Simulation summary

| crystal | case | functional | remark | result |
|---|---|---|---|---|
| Si–Si bond-breaking reaction between OH⁻ and SiH<sub>2</sub>(OH)-Si(GeH<sub>3</sub>)<sub>3</sub>, a cluster model for SiGe, in water | explicit solvation by 3 further H2O, 1 mol dm⁻³ etchant, by an associative mechanism | r2SCAN-D4/SMD//B3LYP-D4 | this method missed its lab check; in ωB97M-V/SMD it lies below a neighboring minimum, so is no barrier from that side | ΔG(separated reactants → TS2) for Si–Si bond cleavage at 25 °C 13.9 kJ/mol |
| H<sub>3</sub>PO<sub>4</sub>-assisted hydrolysis of the Si–N bond in the silicon nitride cluster model Si(OH)<sub>3</sub>-NHSiH<sub>3</sub> in aqueous solution | explicit solvation by 3 further H2O, 1 mol dm⁻³ etchant, by an associative mechanism | ωB97M-V/C-PCM//B3LYP-D4 | this method missed its lab check; in ωB97M-V/SMD it lies below a neighboring minimum, so is no barrier from that side | ΔG of TS2 vs. separated reactants (H transfer, 25 °C) 20.8 kJ/mol |
| Si–N scission of a water-solvated silicon nitride cluster (Si(NH<sub>2</sub>)<sub>2</sub>(OH)-NHSiH<sub>3</sub>) by HF in combination with the H<sub>3</sub>O⁺ cation | microsolvated by 3 additional H2O, c(preassociated etchant) = 1 mol/L, associative path | r2SCAN-D4/SMD//B3LYP-D4 | this method missed its lab check; in ωB97M-V/SMD it lies below a neighboring minimum, so is no barrier from that side | G<sub>rel</sub> of the 2nd TS (2 H transfers, T = 25 °C, zero at isolated reactants) -66.1 kJ/mol |
| aqueous cleavage of the Si-F bond of Si(OH)3-F by water (helped by NH4⁺) | explicit solvation by 3 further H2O, 1 mol dm⁻³ etchant, by an associative mechanism | DLPNO-CCSD(T)/CBS//B3LYP-D4 plus ωB97M-V/SMD solvation | this method missed its lab check; in ωB97M-V/SMD it lies below a neighboring minimum, so is no barrier from that side | ΔG of TS2 vs. separated reactants (H transfer, 25 °C) 57.8 kJ/mol |
| aqueous cleavage of the Si-O bond of Si(OH)2-O in the ring Si(OH)2O(SiH2O) (a cluster model of strained SiO2) by HF with H3O⁺ | microsolvated by 3 additional H2O, c(preassociated etchant) = 1 mol/L, associative path | PBE0-D3(BJ)/SMD//B3LYP-D4 | this method missed its lab check; in ωB97M-V/SMD it lies below a neighboring minimum, so is no barrier from that side | relative Gibbs energy of TS2 (Si-O cleavage and H transfer, 25 °C, separated reactants = 0) -18.5 kJ/mol |
| H<sub>3</sub>PO<sub>4</sub>-mediated hydrolytic B-O cleavage of B(OH)<sub>2</sub>-OSi(OH)<sub>3</sub> (a cluster representing borosilicate glass) in water | explicit solvation by 3 further H2O, 1 mol dm⁻³ etchant, by an associative mechanism | ωB97M-V/C-PCM//B3LYP-D4 | this method missed its lab check; in ωB97M-V/SMD it lies below a neighboring minimum, so is no barrier from that side | G<sub>rel</sub> of the 2nd TS (2 H transfers, T = 25 °C, zero at isolated reactants) 53.3 kJ/mol; Gibbs free energy change from the isolated reactants to transition state 3 (boron–oxygen bond scission) at 25 °C 54.5 kJ/mol |
| Si–O bond cleavage in the low-k organosilicate cluster model Si(CH<sub>3</sub>)(OH)<sub>2</sub>–OSiH<sub>3</sub> by HF with H<sub>3</sub>PO<sub>4</sub> in aqueous solution | microsolvated by 3 additional H2O, c(preassociated etchant) = 1 mol/L, associative path | r2SCAN-D4/SMD//B3LYP-D4 | this method missed its lab check; in ωB97M-V/SMD it lies below a neighboring minimum, so is no barrier from that side | ΔG of TS2 vs. separated reactants (H transfer, 25 °C) 46.3 kJ/mol; Gibbs free energy change from the isolated reactants to transition state 3 (silicon–oxygen bond scission) at 25 °C 56.3 kJ/mol |
| the aqueous cleavage of the Si-O bond of SiF3-OB(OH)3⁻ (a cluster model of borosilicate glass) by water | 3 further explicit waters, in pure water, associative path | ωB97M-V/C-PCM//B3LYP-D4 | this method missed its lab check; in ωB97M-V/SMD it lies below a neighboring minimum, so is no barrier from that side | ΔG of TS2 vs. separated reactants (H transfer, 25 °C) 12.2 kJ/mol |
| aqueous cleavage of the Si-O bond of SiH(SiH3)2-OH (a cluster model of silicon) by HF with H3O⁺ | microsolvated by 3 additional H2O, c(preassociated etchant) = 1 mol/L, associative path | DLPNO-CCSD(T)/CBS//B3LYP-D4 plus ωB97M-V/SMD solvation | this method missed its lab check; no saddle was found, so a constrained structure stands in for it | free energy of the second transition state (Si–O bond breaking) relative to the isolated reactants at 25 °C 25.7 kJ/mol |
| aqueous SiH<sub>3</sub>-SnH<sub>3</sub> + HF reaction (Si–Sn cleavage, SiGeSn cluster model) | explicit solvation by 3 further H2O, 1 mol dm⁻³ etchant, by an associative mechanism | PBE0-D3(BJ)/SMD//B3LYP-D4 | this method missed its lab check; no saddle was found, so a constrained structure stands in for it | free energy of the second transition state (Si–Sn bond breaking) relative to the isolated reactants at 25 °C 87.4 kJ/mol |
| Ge-O bond breaking by HCl(aq) in a cluster model of germanium (GeH<sub>2</sub>(GeH<sub>3</sub>)-OH) | microsolvated by 3 additional H2O, c(preassociated etchant) = 1 mol/L, associative path | PBE0-D3(BJ)/SMD//B3LYP-D4 | this method missed its lab check; no saddle was found, so a constrained structure stands in for it; in ωB97M-V/SMD it lies below a neighboring minimum, so is no barrier from that side | free energy of the second transition state (Ge–O bond breaking) relative to the isolated reactants at 25 °C -2.4 kJ/mol |
| H<sub>3</sub>O⁺-assisted hydrolytic Si–C bond rupture in aqueous medium (Si(OH)<sub>2</sub>F-CH<sub>2</sub>SiH<sub>3</sub> cluster for SiC or SiCO) | with 3 extra water molecules treated explicitly, 1 mol L⁻¹ etchant, direct pathway involving no adduct | ωB97M-V/SMD//B3LYP-D4 | this method missed its lab check; no saddle was found, so a constrained structure stands in for it; probably too high, as the hydronium must stay beside the bond | Gibbs energy of the second transition state relative to the separated reactants (Si-O forms, Si-C breaks and H transfer, 25 °C) 170.5 kJ/mol |